Formula; Space group; Theory; Calculated direct–fundamental quasiparticle gap difference (G₀W₀, electron–hole interaction neglected) [eV]
In₂(BF₄)F; P1̄, No. 2; G0W0@r²SCAN; 0.17
Na₂MgSnS₄; P2/m, No. 10; G0W0@r²SCAN; 0.16
rhombohedral perovskite CsGeCl₃; -; G0W0@r²SCAN; 0.00
SeO₂; P4₂/mbc, No. 135; G0W0@r²SCAN; 0.38
TlPb₂Nb₃O₁₀; Pmc2₁, No. 26; G0W0@r²SCAN; 0.58
β-GaS; P63/mmc; G0W0@r²SCAN; 0.23
Sc3Ga5O12; P21; G0W0@r²SCAN; 0.00
CsGaS₂-mC16; -; G0W0@r²SCAN; 0.06
BiCl₃; P6₃/m, No. 176; G0W0@r²SCAN; 0.30
RbCl₃; I4/mcm, No. 140; G0W0@r²SCAN; 0.00
GeF₃; P2₁, No. 4; G0W0@r²SCAN; 0.00
Li₂BaSnS₄; I4̄2m, No. 121; G0W0@r²SCAN; 0.00